formula; space group; system; functional; remark; result
TiO₂(B); -; Oᵢ; DD-RSH-CAM; -; "(2−/0) thermodynamic transition level above the valence band edge 3.58 eV; (2−/0) thermodynamic transition level below the conduction band edge 1.89 eV"
cubic ordered Hg₀.₇₅Zn₀.₂₅S; P4̄3m, no. 215; S_{Hg}; HSE06 hybrid DFT; -; "(+/2+) thermodynamic transition level above the valence band edge 0.01 eV; (+/2+) thermodynamic transition level below the conduction band edge 1.03 eV; (0/+) thermodynamic transition level above the valence band edge 0.54 eV; (0/+) thermodynamic transition level below the conduction band edge 0.50 eV"
monoclinic HfO₂; P2₁/c, no. 14; Ca_{Hf}–N_{O} center; r2SCAN meta-GGA; "the host may rearrange around Ca_Hf–N_O(+5); Ca_Hf–N_O(+5) may not be converged; the host may rearrange around Ca_Hf–N_O(+4); Ca_Hf–N_O(+4) may not be converged"; (4+/5+) thermodynamic transition level above the valence band edge -0.48 eV
bixbyite In2O3; Ia-3; Ga on In's site next to interstitial F; HSE06 hybrid DFT; "Ga_In–F_i(+1) can rearrange into a lower defect; Ga_In–F_i(+1) is lower with its parts further apart; Ga_In–F_i can rearrange into a lower defect"; "(0/+) thermodynamic transition level above the valence band edge 0.27 eV; (0/+) thermodynamic transition level below the conduction band edge 2.33 eV"
4H-SiC; P63mc; C on Si's site next to interstitial N; HSE06 hybrid DFT; "the host may rearrange around C_Si–N_i(+3); C_Si–N_i(+2) can rearrange into a lower defect; the host may rearrange around C_Si–N_i(+2); C_Si–N_i can rearrange into a lower defect"; "(2+/3+) thermodynamic transition level above the valence band edge 0.35 eV; (2+/3+) thermodynamic transition level below the conduction band edge 2.79 eV"
tetragonal rutile SnO₂; -; Y_{Sn}; r2SCAN with HSE06 band edges; further charges may be stable; "(−/0) thermodynamic transition level above the valence band edge 0.87 eV; (−/0) thermodynamic transition level below the conduction band edge 1.97 eV"
triclinic C₁₅H₁₈N₂O₂S; P1̄, no. 2; V_{O}, 2i Wyckoff site with reduced coordinates (0.37, 0.4, 0.71); r2SCAN+rVV10 with HSE06 band edges; -; "(0/+) thermodynamic transition level above the valence band edge 0.34 eV; (0/+) thermodynamic transition level below the conduction band edge 3.60 eV"
orthorhombic Mg₃Cs₄H₁₀; Cmce, no. 64; Fe_{Mg}, 4a position with (x, y, z) = (0, 0, 0); DD-RSH-CAM; -; "(0/+) thermodynamic transition level above the valence band edge 3.28 eV; (0/+) thermodynamic transition level below the conduction band edge 2.37 eV; (−/0) thermodynamic transition level above the valence band edge 3.55 eV; (−/0) thermodynamic transition level below the conduction band edge 2.10 eV"
Ba2HfO4; I4/mmm; interstitial O; HSE06 hybrid DFT; -; "(2−/0) thermodynamic transition level above the valence band edge 2.56 eV; (2−/0) thermodynamic transition level below the conduction band edge 2.29 eV"
β-Si3N4; P63/m; Mg on Si's site next to Ti on Si's site; HSE06 hybrid DFT; some electrons of Mg_Si–Ti_Si(-3) may be the host's own; "(3−/2−) thermodynamic transition level above the valence band edge 4.98 eV; (3−/2−) thermodynamic transition level below the conduction band edge 0.80 eV"
diamond cubic Si; Fd-3m; B on Si's site next to Ga on Si's site; r2SCAN meta-GGA; -; "(−/0) thermodynamic transition level above the valence band edge 0.12 eV; (2−/−) thermodynamic transition level above the valence band edge 0.33 eV"
tetradymite-type Sb₂Te₂Se; -; Sn_{Sb}; HSE06 hybrid DFT; -; "(−/0) thermodynamic transition level above the valence band edge 0.00 eV; (−/0) thermodynamic transition level below the conduction band edge 0.35 eV"
β-Ga2O3; C2/m; Ca on Ga's site next to Si on Ga's site; HSE06 hybrid DFT; -; "(0/+) thermodynamic transition level above the valence band edge 0.49 eV; (0/+) thermodynamic transition level below the conduction band edge 3.69 eV"
BaAu2SnS4; C2221; F on S's site, site 8c at 0.22 0.32 0.01; r2SCAN+rVV10 with HSE06 band edges; further charges may be stable; "(−/+) thermodynamic transition level above the valence band edge 0.52 eV; (−/+) thermodynamic transition level below the conduction band edge 0.96 eV"
tetragonal SnGa₄Sb₂Se; I4̄2m, no. 121; Hᵢ; r2SCAN+rVV10 with HSE06 band edges; further charges may be stable; "(−/+) thermodynamic transition level above the valence band edge 0.60 eV; (−/+) thermodynamic transition level below the conduction band edge 0.07 eV"
Mg4HgS5; R3m; Mg vacancy, site 3a at 0 0 0; r2SCAN with HSE06 band edges; -; "(2−/−) thermodynamic transition level above the valence band edge 1.17 eV; (2−/−) thermodynamic transition level below the conduction band edge 1.11 eV"
Zn2Te3O8; C2/c; Zn on Te's site, site 4e at 0 0.87 0.25; r2SCAN with HSE06 band edges; further charges may be stable; "(2−/−) thermodynamic transition level above the valence band edge 1.50 eV; (2−/−) thermodynamic transition level below the conduction band edge 3.25 eV"
tetragonal ZnBa₂N₂; I4/mmm, no. 139; N_{Zn}; r2SCAN with HSE06 band edges; further charges may be stable; "(+/3+) thermodynamic transition level above the valence band edge 0.72 eV; (+/3+) thermodynamic transition level below the conduction band edge 0.56 eV"
orthorhombic Al₂Ca₂O₅; Fmmm, no. 69; Ca_{Al}, on the 8g position, fractional coordinates 0.32, 0, 0; HSE06 hybrid DFT; further charges may be stable; "(0/+) thermodynamic transition level above the valence band edge 0.24 eV; (0/+) thermodynamic transition level below the conduction band edge 4.92 eV; (−/0) thermodynamic transition level above the valence band edge 0.69 eV; (−/0) thermodynamic transition level below the conduction band edge 4.47 eV"
wurtzite AlN; P6₃mc, no. 186; V_{N}; PBE0; -; "(2+/3+) thermodynamic transition level above the valence band edge 1.19 eV; (+/2+) thermodynamic transition level above the valence band edge 1.30 eV; (0/+) thermodynamic transition level above the valence band edge 4.62 eV; (−/0) thermodynamic transition level above the valence band edge 5.16 eV; (2−/−) thermodynamic transition level above the valence band edge 5.76 eV"
HfSiO4; I41/amd; N on O's site next to N on O's site; PBE0; the host may rearrange around N_O–N_O(+3); (2+/3+) thermodynamic transition level above the valence band edge 1.91 eV
hexagonal ErPrH₂Cl₄; P6̄m2, no. 187; Mg_{Pr}; HSE06 hybrid DFT; 4f levels left out; "(−/+) thermodynamic transition level above the valence band edge 2.11 eV; (−/+) thermodynamic transition level below the conduction band edge 2.89 eV"
tetragonal BiAl₂Sb; I4̄2d, no. 122; Biᵢ; r2SCAN+rVV10 with HSE06 band edges; further charges may be stable; "(−/0) thermodynamic transition level above the valence band edge 0.73 eV; (−/0) thermodynamic transition level below the conduction band edge 0.53 eV"
monoclinic SnGeS₃; P2₁/c, no. 14; S_{Sn}; r2SCAN+rVV10 with HSE06 band edges; further charges may be stable; "(+/2+) thermodynamic transition level above the valence band edge 0.12 eV; (+/2+) thermodynamic transition level below the conduction band edge 2.05 eV; (0/+) thermodynamic transition level above the valence band edge 0.15 eV; (0/+) thermodynamic transition level below the conduction band edge 2.01 eV"